According to HSEsol, neutral V(Ga) (site 2 of 2) in Mg5ZnGa4 [P4/mmm, tetragonal] (40-atom cell) has a density of states within about 0.4 eV of the Fermi level of 0.319 states/eV per atom.

According to GGA-PBEsol, the (11-20) surface of V2Mn3CoSi2 [R3m, rhombohedral] (9.9 Å film) (remark: doubtful) has a density of states within about 0.2 eV of the Fermi level of 0.678 states/eV per atom, a spin polarisation near the Fermi level of -28.71 % and a largest spin moment on one atom of 1.836 μB.

According to r²SCAN, the (11-20) surface of CuSe2 [P63/mmc, hexagonal] (9.5 Å film) has a mean distance to the nearest neighbour of 2.373 Å, a distance between the film's outermost nuclei of 7.777 Å and a shortest distance between two atoms of 2.313 Å.

According to MACE-MPA-0 (machine-learned potential), Fe2CoNi [R3m, rhombohedral] has a volume of 11.6 Å³/atom.

At the GGA-PBEsol level, Cr2CoGaO6 [R3] shows a bulk modulus of 240 GPa.

At the PET-OMAD-S (machine-learned potential) level, Ta4MoVC6 [C2/m] shows a volume of 10.5 Å³/atom.

At the HSE level, the (010) surface of MgCdZn3Te5 [Cm] (6.6 Å film) shows a surface energy of 0.29 J/m2.

At the rVV10 level, N(S) (site 5 of 8) in MoV3S8 [P1, triclinic] (1 in 16) shows a lattice constant a of 3.193 Å, a lattice constant b of 5.538 Å, a lattice constant c of 12.15 Å, a mean distance from the doped site to its 3 nearest neighbours of 1.919 Å and a change in volume per atom of -1.000 %.

According to HSE, the (001) surface of Cr2Ta2C3 [C2/m, monoclinic] (9.7 Å film) has a net moment of 0.57 μB/atom.

At the sX-LDA level, InSb3S6 [Cmc21] shows a calculated smallest direct gap of 1.712 eV.

At the B1WC level, P(S) (next to 2 Hg and 4 Mg) in Mg3HgS4 [Cmmm, orthorhombic] (1 in 16) (remark: doubtful) shows a calculated widest gap near the Fermi level of 0.643 eV, a net spin moment of the cell of 0.250 μB and a largest spin moment on one atom of 0.058 μB.

At the LDA level, a two-dimensional (2D) nanosheet of InGa5Te3Se3 [Cm, monoclinic] (2 layers) shows a cleavage energy of 0.24 J/m2.

According to HSE, CrAlF6 [R-3, rhombohedral] has a lattice constant a of 5.054 Å, a lattice constant c of 12.84 Å, a density of 3.385 g/cm³, a mean distance to the nearest neighbour of 1.818 Å and a shortest distance between two atoms of 1.805 Å.

At the HISS level, Ba3Rh7B2 [C2/m] shows a density of states within about 0.4 eV of the Fermi level of 0.412 states/eV per atom.

At the r²SCAN level, the (100) surface of La2Sc2Sb2P [I4/mmm] (7.2 Å film) shows a density of states within about 0.2 eV of the Fermi level of 1.177 states/eV per atom.

At the r2SCAN+rVV10 level, Ni substituting for Co (3-fold site) in Rb5Co2O4 [P-1] (1 in 8) (remark: doubtful: it includes the strain energy of another functional's geometry) shows a substitution energy of 0.29 eV.